First-principles data

A (110)-cut slab of Y4RuCu3 (ca. 7 Å thick, outermost copper exchanged for nickel) was studied in HSE06, where its density of states within about 0.2 eV of the Fermi level equals 0.639 states/eV per atom.
Within r²SCAN, the (100) surface of YNi4Sn6 [I-42m] (t_film = 10.1 Å) is found to have a density of states within about 0.2 eV of the Fermi level of 0.545 states/eV per atom.
A (001)-cut slab of TaRh (~11 Å slab cut parallel to {0001} of the hexagonal parent structure, with Cu occupying the outermost Rh sites) was studied in r²SCAN, where its density of states within about 0.2 eV of the Fermi level equals 0.963 states/eV per atom.
The (10-11) surface of Mn2ZnO6 [P-31m] (t_film = 11.9 Å) was studied in r²SCAN, where its density of states within about 0.2 eV of the Fermi level equals 0.282 states/eV per atom, its spin polarisation near the Fermi level equals 100 % and its largest spin moment on one atom equals 2.430 μB.
Within SG4, the (100) surface of SrMgZnGe2 [I-4m2] (t_film = 10.9 Å) is found to have a density of states within about 0.2 eV of the Fermi level of 0.418 states/eV per atom.
The (110) surface of ScZrIrAg [F-43m] (t_film = 4.7 Å) was studied in r²SCAN, where its density of states within about 0.2 eV of the Fermi level equals 0.944 states/eV per atom.
The (11-20) surface of Hf3NbC2Si2 [P3m1] (t_film = 8.0 Å) was studied in r²SCAN+rVV10, where its density of states within about 0.2 eV of the Fermi level equals 0.385 states/eV per atom.
The (101) surface of Fe2Pt2Ni3 [I4/mmm] (t_film = 7.8 Å) was studied in BEEF-vdW, where its density of states within about 0.2 eV of the Fermi level equals 1.298 states/eV per atom, its spin polarisation near the Fermi level equals -67.10 % and its largest spin moment on one atom equals 2.916 μB.
Within r²SCAN, the (10-10) surface of Mg5Zn [R32] (t_film = 4.6 Å) is found to have a density of states within about 0.2 eV of the Fermi level of 0.539 states/eV per atom.
Within r²SCAN+SOC, Ga3NPSb [P3m1] is found to have a density of states within about 0.2 eV of the Fermi level of 0.134 states/eV per atom.
Within GAM, a (110)-cut slab of NbPt2 (ca. 10 Å thick, outermost niobium exchanged for titanium) is found to have a density of states within about 0.2 eV of the Fermi level of 0.623 states/eV per atom.
The (100) surface of LaAu2In2 [I4/mmm] (t_film = 8.7 Å) was studied in r²SCAN, where its density of states within about 0.2 eV of the Fermi level equals 0.536 states/eV per atom.